At the r2SCAN meta-GGA level, Ca₃Al₂GaSi₂TaO₁₄ (space group C2) shows a volume of 12.0 Å³ per atom. According to MACE-MPA-0 (machine-learned potential), Ti₃GeTe₈ (space group P2) has a shear modulus (Hill average) of 20.07 GPa, a Young's modulus (Hill average) of 52.49 GPa, a highest zone-centre vibration of the computed cell of 194.5 cm⁻¹, a Poisson's ratio (Hill average) of 0.308, a longitudinal speed of sound in a polycrystal of 3.431 km/s and a transverse speed of sound in a polycrystal of 1.809 km/s. According to DFT (PBEsol), AlSiCN (space group P3m1) (remark: without LO-TO splitting) has a top optical phonon of 792 cm⁻¹. At the DFT (PBEsol) level, ordered K₀.₅Rb₁.₅PtH₂ (space group P4̄m2) (uniaxially strained by -0.8% along [100]) shows an energy relative to the unstrained cell of 0.146 meV/atom and a uniaxial stress, positive in tension of -0.231 GPa. According to PET-OMAD-S (machine-learned potential), B₄P₂AsSb (space group Pmm2) (P = 15 GPa) has a volume of 12.3 Å³ per atom. According to revM06, ordered AlP₀.₅As₀.₂₅Sb₀.₂₅ (space group R3m) has a computed band gap of 2.22 eV. According to r2SCAN meta-GGA, Zr₃RhZn₃Ge₂ (space group P6̄2m) has a computed band gap of 0.00 eV. At the SCAN level, Nb₂MoNi (space group P4/mmm) shows a computed band gap of 0.00 eV. At the vdW-DF-C09 level, ZrInSn (space group Cmcm) shows a density of states within about 0.2 eV of the Fermi level of 0.515 states/eV per atom. At the r2SCAN meta-GGA level, ordered Sn₀.₂₅Ge₀.₆₂₅Si₀.₁₂₅ (space group P3m1) (uniaxially strained by -3% along [0001]) shows a lattice constant a of 4.177 Å, a lattice constant c of 13.22 Å, a density of 5.225 g/cm³, a mean distance to the nearest neighbour of 2.471 Å, a shortest distance from Sn to its first shell of neighbours of 2.558 Å and a longest distance from Sn to its first shell of neighbours of 2.626 Å. According to HSE06 hybrid DFT, Hf2S (space group P63/mmc) (-1.2% uniaxial strain along [11-20]) has a lowest optical phonon at the zone centre (negative if imaginary) of 80.27 cm⁻¹. According to HISS+SOC, LaAg₃Si₂ (space group Cmmm) (at the lattice parameters of LaAg₃Al₂) has a computed band gap of 0.00 eV. At the DD-r2SCANH level, CsGaTe₂ (space group C2/c) shows a computed smallest direct gap of 3.055 eV. According to r2SCAN meta-GGA, NaCdPTe₄ (space group I4̄) has a computed band gap of 1.12 eV. According to r2SCAN meta-GGA, NiCo₂GeSi₂ (space group P4mm) has a volume of 11.3 Å³ per atom. At the PET-OMat-S (machine-learned potential) level, TiMoN₂ (space group P312) shows a volume of 9.9 Å³ per atom. According to r2SCAN meta-GGA, Ge₂Nb₂O₇ (space group C2/m) has an energy of formation of -2.19 eV per atom. According to LDA (VWN), LaSc₂LuO₆ (space group P3m1) has a computed band gap of 3.36 eV. According to r2SCAN-L, MoSbBi (space group I4/mmm) (at 2 GPa) (remark: doubtful) has a density of states within about 0.2 eV of the Fermi level of 0.563 states/eV per atom. At the r2SCAN meta-GGA level, SrCaSn2Te4 (space group P2/m) shows a volume of 34.2 Å³ per atom. At the HSE12 level, SrSnF₆ (space group Fm3̄m) shows a computed smallest direct gap of 8.701 eV. At the r2SCAN meta-GGA level, ordered Sc₀.₂₅Ga₀.₅Al₀.₂₅N (space group Cmmm) ((010) plane strained biaxially by +2%) shows a lowest optical phonon at the zone centre (negative if imaginary) of 122.2 cm⁻¹. According to HSE06 hybrid DFT, SrMgAg₂Ga₂ (space group P3̄m1) has a computed band gap of 0.00 eV. According to PET-OMat-S (machine-learned potential), MgFe₂O₃ (space group C2/m) (remark: not the ground state; doubtful) has a volume of 10.3 Å³ per atom. According to rev-vdW-DF2, K₂AgRhF₆ (space group Fm3̄m) has an energy of formation of -2.05 eV per atom. According to r2SCAN meta-GGA, Rb₂PdF₂Br₂ (space group Pmm2) has a volume of 27.7 Å³ per atom. According to r2SCAN+rVV10, HfSnSe₂Te₂ (space group P3̄m1) has an energy of formation of -0.80 eV per atom. At the PET-MAD-S 1.6 (machine-learned potential) level, Cu₂Si (space group P6̄2m) (remark: without LO-TO splitting) shows a top optical phonon of 335 cm⁻¹. According to r2SCAN meta-GGA, Ca₂Ag₃ (space group Immm) has an energy of formation of -0.28 eV per atom. According to HSE06 hybrid DFT, La₂InFeO₆ (space group R3̄) (remark: not the ground state) has a volume of 13.1 Å³ per atom. According to DFT (PBEsol), BaSr3Cu4Sb4 (space group C2/m) has a volume of 25.9 Å³ per atom. According to vdW-DF-cx, Au₂CuSn (space group R3m) has a volume of 19.0 Å³ per atom.